First-principles data

HSE06-D3(BJ)//r²SCAN+rVV10 predicts that the reaction O-Zr(NEtMe)3* + OH → O-Zr(NEtMe)2(NMeCHMe)* + H2O (hydrogen abstraction by a radical; following O-H* + Zr(NEtMe)4 → O-Zr(NEtMe)3* + HNEtMe; the grafted Zr is bonded to one O and one OH of the surface) on SiO2(101) (α-cristobalite, 4.9 single silanols/nm²) (1.63 nm² cell) has a calculated pre-reaction bandgap of the thin slab with surface states included of 4.36 eV, a highest occupied level of the slab relative to the vacuum level before the reaction of -5.38 eV, an E_LUMO of the slab vs. vacuum (before the step) of -1.03 eV, a calculated thin-slab band gap with surface states for the product surface after any gaseous product has desorbed of 1.98 eV, an energy of the slab's highest occupied state with respect to vacuum after reaction and desorption of any gaseous byproduct of -2.98 eV and an E_LUMO of the reacted slab vs. vacuum (any gas-phase product removed) of -1.00 eV.